DFT results

[r2SCAN+rVV10] amorphous HfO2 with 6.7 OH/nm², inhibitor layer of trimethylamine (bound by NMe3 → NMe3*), supercell area 1.19 nm², surface density 0.8 molecules per nm² (remark: one patch of a glass that a learned potential made; this layer may not form): average length of the N–Hf bonds anchoring the molecules to the surface = 2.56 Å, mean qB of the largest adsorbed fragment of each molecule = 0.04 e, difference in cell dipole moment, inhibited minus uninhibited surface (positive if its positive end points outward) = 0.26 e Å